Simulation summary

With transition-state theory on ωB97M-V//r²SCAN+rVV10, we obtain for the reaction Hf(MeCp)2Me2 → Hf(MeCp)2Me* + Me* (opening one of the surface's Si-Si bonds; Hf(MeCp)2Me2 = dimethylbis(methylcyclopentadienyl)hafnium) on Si(100)-(2×1):H with one H per dimer atom (cell footprint 1.18 nm², gas pressure set to 10 Pa) (remark: r2SCAN+rVV10 missed its lab check on sticking probabilities; a lower path may exist; a structure isn't fully relaxed; crowded by its periodic images; the product can fall back, so it assumes a further step that takes 1 s; with estimated vibrations) a log₁₀ of the net reaction rate per surface site (s⁻¹) at 150 °C, side reactions ignored of -18.2, a log₁₀ of the net reaction rate per surface site (s⁻¹) at 250 °C, side reactions ignored of -15.1, a log₁₀ of the net reaction rate per surface site (s⁻¹) at 350 °C, side reactions ignored of -13.0 and a log₁₀ of the net reaction rate per surface site (s⁻¹) at 450 °C, side reactions ignored of -11.8. With transition-state theory on HSE06-D3(BJ)//r²SCAN+rVV10, we obtain for the reaction O-H* + Mo(NtBu)2(NMe2)2 → O-Mo(NtBu)2(NMe2)* + HNMe2 (Mo(NtBu)2(NMe2)2 = bis(tert-butylimido)bis(dimethylamido)molybdenum) at a full inhibitor layer of aniline (bound by aniline + OH* → C6H6N* + H2O; 4.5 per nm²) on amorphous Al₂O₃ film surface with an areal OH density of 7.2/nm² (cell footprint 1.11 nm², gas pressure set to 10 Pa) (remark: not checked against measurements; a surface atom is drawn up, over an unknown barrier; crowded by its periodic images; from a constrained structure, not a true saddle; one patch of a glass that a learned potential made; the final products' energy is unknown; the slab has a lower form; with estimated vibrations) a log₁₀ of the net reaction rate per surface site (s⁻¹) at 150 °C, side reactions ignored of -121.3, a log₁₀ of the net reaction rate per surface site (s⁻¹) at 250 °C, side reactions ignored of -99.2 and a log₁₀ of the net reaction rate per surface site (s⁻¹) at 350 °C, side reactions ignored of -84.2. With transition-state theory on HSE06-D3(BJ)//r²SCAN+rVV10, we obtain for the reaction O-[C3H9Si]* + MoO2Cl2 → O-MoOCl2(O[C3H9Si])* at a full inhibitor layer of (dimethylamino)trimethylsilane (bound by SiMe3(NMe2) + H* → SiC3H9* + C2H7N; 2.7 per nm²), less one molecule per cell, on amorphous MoO3 with 4.1 OH per nm² (a model of molybdenum's native oxide) (1.46 nm² cell, gas at 10 Pa) (remark: not checked against measurements; from a constrained structure, not a true saddle; one patch of a glass that a learned potential made; the product can fall back, so it assumes a further step that takes 1 s; with estimated vibrations) a log₁₀ of the net reaction rate per surface site (s⁻¹) at 250 °C, side reactions ignored of -16.1, a log₁₀ of the net reaction rate per surface site (s⁻¹) at 400 °C, side reactions ignored of -14.8 and a log₁₀ of the net reaction rate per surface site (s⁻¹) at 550 °C, side reactions ignored of -14.7. With transition-state theory on optB88-vdW//r²SCAN+rVV10, we obtain for the reaction SnCl4 → SnCl3* + Cl* on amorphous HfO₂ film surface with an areal OH density of 6.7/nm² (cell footprint 1.19 nm², gas pressure set to 10 Pa) (remark: r2SCAN+rVV10 missed its lab check on sticking probabilities; one patch of a glass that a learned potential made; the product can fall back, so it assumes a further step that takes 1 s) a log₁₀ of the net reaction rate per surface site (s⁻¹) at 150 °C, side reactions ignored of -4.8, a log₁₀ of the net reaction rate per surface site (s⁻¹) at 250 °C, side reactions ignored of -4.0, a log₁₀ of the net reaction rate per surface site (s⁻¹) at 350 °C, side reactions ignored of -3.4 and a log₁₀ of the net reaction rate per surface site (s⁻¹) at 450 °C, side reactions ignored of -3.9.